First-principles data

DFT-r2SCAN predicts that the (103) facet of CaPt2Ga2 in I4/mmm has a surface energy γ of 1.07 J m-2.

DFT-r2SCAN gives the (210) facet of RbCuZrS3 in Pnma a surface energy γ of 0.45 J m-2.

DFT-r2SCAN predicts that the (100) surface of Ba2Si3O8 in P21 has a surface energy γ of 0.81 J m-2.

DFT-r2SCAN predicts that the (101) surface of ZrRhGe in Pnma has a surface energy γ of 1.84 J m-2.

DFT-r2SCAN gives the (011) facet of ordered Sr0.5Ca0.5Cu2 in Immm a surface energy γ of 0.79 J m-2.

DFT-r2SCAN predicts that the (103) surface of In5Ga2AlAs8 in P-4 has a surface energy γ of 0.79 J m-2.

DFT-r2SCAN predicts that the (10-17) facet of ordered CaTe0.2S0.8 in R-3m has a surface energy γ of 0.55 J m-2.

DFT-r2SCAN gives the (107) facet of Ho3Ga8 in Immm a surface energy γ of 0.92 J m-2.

r2SCAN+rVV10 gives the (211) facet of Ba2PdTiO6 in Fm-3m a surface energy γ of 1.49 J m-2.

DFT-r2SCAN predicts that the (21-30) surface of Zr3Mo2Si3C in P63/mcm has a surface energy γ of 2.19 J m-2.

DFT-r2SCAN predicts that the (0001) facet of Sc4MoSnB8Sb in P3m1 has a surface energy γ of 0.32 J m-2.

r2SCAN+rVV10 gives the (10-1) facet of BaSrIr in P2_1/m a surface energy γ of 0.40 J m-2.

r2SCAN+rVV10 predicts that the (0001) facet of AuHg2 in P6_3/mmc has a surface energy γ of 0.40 J m-2.

DFT-r2SCAN gives the (0001) facet of Ti2P3 in R-3m a surface energy γ of 1.13 J m-2.

DFT-r2SCAN predicts that the (101) facet of Mg2Zn22S23 in Pm has a surface energy γ of 0.65 J m-2.

DFT-r2SCAN predicts that the (023) facet of La2AlN3 in C2/c has a surface energy γ of 1.22 J m-2.